| compound | symmetry | case | functional | remark | result |
|---|---|---|---|---|---|
| GeSi11 | Pmm2 | +1% uniaxial strain along [010] | Tersoff (force field) | - | E_strained − E_unstrained 0.883 meV atom⁻¹; longitudinal stress in uniaxial tension (+) or compression (−) 1.401 GPa |
| CoZnO2 | P3m1 | +1.5% biaxial strain in the (0001) plane | PET-OMat-S (machine-learned potential) | not the ground state | E_strained − E_unstrained 3.621 meV atom⁻¹; ⟨σ∥⟩ (tension positive) 2.979 GPa |
| Ge3Si8Sn | P3m1 | +2% uniaxial strain along [0001] | SevenNet-l3i5 (machine-learned potential) | - | E_strained − E_unstrained 3.110 meV atom⁻¹; longitudinal stress in uniaxial tension (+) or compression (−) 2.219 GPa |
| AlNO4 | P3_121 | +4.5% shear strain between [0001] and [1-100] | DFT (PBEsol) | - | E_strained − E_unstrained 2.479 meV atom⁻¹; shearing stress (τ) 1.778 GPa |
| Ge2Sb2Te5 | Cm | +1.5% uniaxial strain along [001] | PET-MAD-S 1.6 (machine-learned potential) | - | E_strained − E_unstrained 1.072 meV atom⁻¹; longitudinal stress in uniaxial tension (+) or compression (−) 0.729 GPa |
| NiRuSi2 | P2_1 | +0.8% biaxial strain in the (100) plane | PET-OMat-S (machine-learned potential) | - | E_strained − E_unstrained 1.722 meV atom⁻¹; ⟨σ∥⟩ (tension positive) 2.666 GPa |
| GeO7Sc2Si | Cm | +3% shear strain between [010] and [001] | rigid-ion Morse (force field) | - | E_strained − E_unstrained 3.246 meV atom⁻¹; shearing stress (τ) 2.855 GPa |
| AlN | F-43m | -1.6% biaxial strain in the (110) plane | PET-OMAD-S (machine-learned potential) | - | E_strained − E_unstrained 7.365 meV atom⁻¹; ⟨σ∥⟩ (tension positive) -7.056 GPa |
| InTe | P63/mmc | +1.5% uniaxial strain along [11-20] | PBE+D3(BJ) | - | E_strained − E_unstrained 1.056 meV atom⁻¹; longitudinal stress in uniaxial tension (+) or compression (−) 0.633 GPa |
| ordered Ge0.9Si0.1 | I-4m2 | +2.25% shear strain between [100] and [001] | GFN1-xTB (tight binding) | - | E_strained − E_unstrained 1.547 meV atom⁻¹; shearing stress (τ) 0.913 GPa |
| CoFe6Pt | P4/mmm | -2.4% uniaxial strain along [110] | SevenNet-l3i5 (machine-learned potential) | - | E_strained − E_unstrained 1.950 meV atom⁻¹; longitudinal stress in uniaxial tension (+) or compression (−) -2.226 GPa |
| BiHfKO6Sr | F-43m | +2.25% biaxial strain in the (001) plane, other dimensions held | PET-OMAD-S (machine-learned potential) | - | E_strained − E_unstrained 14.91 meV atom⁻¹; ⟨σ∥⟩ (tension positive) 7.136 GPa |